LiAgCu in No. 44, in the unit cell of AuAgCu by hybrid DFT (HSE06) -> calculated band gap 0.00 eV
Y₂ZrP₃ in No. 139 by hybrid DFT (HSE06) -> calculated band gap 0.00 eV